DFT results

Q: What does r2SCAN+SOC give for the (101) surface plane of Al8Ru [I4/mmm] (14.2 Å thick layer)?
A: The density of states N(E) averaged over approximately E_F ± 0.2 eV is 0.406 states/eV per atom.

Task: estimate the MACE-MPA-0 (machine-learned potential) result for Bi3Mn2 [R-3c].
Answer: atomic volume 25.2 Å^3/atom

Task: estimate the r2SCAN result for Mg_{Li} in As4CaLi2Zr [P4mm] (12.5% Mg doping).
Answer: a 3.828 angstrom, lattice parameter c 10.53 angstrom, average bond length at the dopant site (8 nearest neighbors) 2.693 angstrom and per-atom volume change ΔV/V_0 1.046 %

Q: What does r2SCAN+D3(BJ) give for S3TaTeW [Cm]?
A: The a is 13.32 angstrom, the cell parameter along the b axis is 3.219 angstrom, the lattice parameter c is 5.805 angstrom, the density ρ is 7.944 g/cm³, the nearest-neighbor distance averaged over all atoms is 2.474 angstrom and the angle between the a and c axes of the conventional cell is 98.72 deg.

Task: estimate the r2SCAN result for IrPd5 [Amm2].
Answer: atomic volume 14.9 Å^3/atom

Task: estimate the rVV10 result for a neutral Hf-on-V antisite in HfVS4 [P-3m1] (36-atom cell, from the pure elements) (remark: doubtful: the cells may differ in a second way, such as a distortion that only some of them made, so their differences needn't come from the stated change).
Answer: defect formation energy -2.28 eV

Task: estimate the r2SCAN result for a neutral C interstitial in Ni3C [P6322] (24-atom cell).
Answer: maximum host-atom displacement Δr_max 0.144 angstrom

Task: estimate the LDA result for the (001) surface plane of BiO6Pb2Ru [P21/c] (16.6 Å thick layer) (remark: not the ground state; doubtful: it includes the strain energy of another functional's geometry).
Answer: surface energy 1.01 J/m2

Task: estimate the r2SCAN result for IrO4Sc [P21/c].
Answer: atomic volume 11.1 Å^3/atom

Task: estimate the PBEsol result for Cd_{Mn} (next to 4 Mn and 4 Si) in D03 Mn3Si (1/24 substitution) (remark: doubtful).
Answer: a 5.610 angstrom, average bond length at the dopant site (8 nearest neighbors) 2.552 angstrom and per-atom volume change ΔV/V_0 2.501 %

Q: What does r2SCAN give for the (010) surface plane of CdHRb2Sb [P21/m] (7.1 Å thick layer)?
A: The conduction band minimum below the vacuum level is 1.61 eV.

Task: estimate the r2SCAN result for Ca4ScTe8Y3 [R-3m].
Answer: a 8.737 angstrom and lattice parameter c 21.83 angstrom

Task: estimate the HISS+SOC result for Ni_{Si} in La4SbSi2 [I-42d] (1/8 substitution).
Answer: density of states N(E) averaged over approximately E_F ± 0.4 eV 0.540 states/eV per atom

Task: estimate the OFR2 result for As2Au4Ba [C2/m] (remark: doubtful: it includes the strain energy of another functional's geometry).
Answer: ΔE_f -0.34 eV atom⁻¹

Task: estimate the PET-OMAD-S (machine-learned potential) result for P_{S} (site 1 of 3) in PtS6Ta2 [C2/m] (1/18 substitution) (remark: doubtful: it includes the strain energy of another functional's geometry).
Answer: ΔE_sub 1.56 eV

Q: What does r2SCAN give for Al3BGaInP6 [Cm]?
A: The average electron effective mass is 0.36 mₑ.

Q: What does PET-OMAD-S (machine-learned potential) give for C2Sb2Ti3V [P3m1] (remark: without LO-TO splitting)?
A: The highest optical phonon frequency at Γ is 606 cm-1.

Q: What does PBEsol give for the (110) surface of Fr2TeS2 [Cmc21] (19.2 Å film)?
A: The ionization potential (IP) is 3.64 eV.

Task: estimate the HSE12s+SOC result for the (110) surface plane of L21 CuNi2Sb (4.2 Å thick layer).
Answer: calculated energy band gap 0.00 eV

Task: estimate the rVV10 result for Cl6NaTl2Y [R-3].
Answer: calculated energy band gap 4.01 eV

Task: estimate the r2SCAN result for neutral V_{Ni} (site 3 of 3) in Ni5O8 [C2/m] (26-atom simulation cell) (remark: not the ground state).
Answer: mean radial displacement of the defect's first coordination shell (positive outward) 0.045 angstrom and maximum host-atom displacement Δr_max 0.146 angstrom

Q: What does r2SCAN+D3(BJ) give for the (11-20) surface of MgZn2N2 [P-3m1] (6.6 Å film)?
A: The calculated energy band gap is 1.02 eV.

Q: What does r2SCAN give for the (010) surface of Hf3Ti2In [Cmmm] (19.8 Å film)?
A: The work function Φ is 4.01 eV.

Task: estimate the HSE06 result for neutral V_{Be} (10-fold site) in Be17Hf2 [R-3m] (38-atom simulation cell).
Answer: density of states N(E) averaged over approximately E_F ± 0.4 eV 0.151 states/eV per atom